Computed values

Formula, Symmetry, Theory, Remark, ΔEf [eV atom⁻¹], lab value
As₃PS₆, Pm, vdW-DF3-opt2, doubtful: it includes the strain energy of another functional's geometry, -0.19, -
K2YBiSe2S2, P2/m, mBEEF, -, -1.47, -
Ni2Ge, P63/mmc, optPBE-vdW, -, -0.24, "Ni2Ge (Pnma): formation enthalpy = -111 kJ/mol, or -0.383 eV/atom"
Ti3Mo2WGe2Si, Amm2, r²SCAN, -, -0.51, -
In2Al5As6Bi, R3m, GGA-PBEsol, -, -0.26, -
Ir₃S₈, R3̄, mBEEF, -, -0.25, -
Ba₂SbAsO₆, Fm3̄m, HSE06, -, -1.92, -
In₂Al₂NAs₃, P4̄m2, PBEsol+D3(BJ)-ATM, -, -0.13, -
LiAg₃Ge₂O₆, P2₁, r2SCAN+D3(BJ), -, -1.25, -
LaYRu₂Co₂B₄, C222, HSE06, -, -0.47, -
LaCu2AsP, I4mm, MS1, -, -0.72, -
Ta3B4, Immm, GGA-PBEsol, -, -0.83, -
Hf2Ti3Ir, R-3m, r²SCAN, -, -0.46, -
BaMg2Sb2, C2/c, r²SCAN, -, -0.86, -
Ba₄CuAu₃, P6̄m2, r²SCAN, -, -0.53, -
CsLi2AsBr6, R-3, optB88-vdW, -, -1.64, -